Ni2Co3V in C2/m / PBEsol+DMFT / largest lasting moment of a d shell in the paramagnet 0.478 μB / largest instantaneous moment of a d shell 1.866 μB / mass enhancement of the quasiparticles 1.715
NiInSn in F-43m / PBEsol+DMFT / largest lasting moment of a d shell in the paramagnet 0.041 μB / largest instantaneous moment of a d shell 0.943 μB / mass enhancement of the quasiparticles 1.107